Calculated properties

Crystal & Symmetry & Method & Result \\
\hline
monoclinic AuPS₂ & Pm, #6 & optB88-vdW & cell volume per atom 22.6 Å^3/atom \\
Ge3Si3C2 & Pmm2 & HSE06 & cell volume per atom 15.8 Å^3/atom \\
orthorhombic intermetallic TaNb₂Au₆Ga₃ & Cmmm, #65 & HSE06 & computed band gap E_g 0.00 eV \\
SnSi2CGe2 & Imm2 & PBEsol & mean density of states in a window of roughly ±0.2 eV centred on E_F 0.239 states/eV per atom \\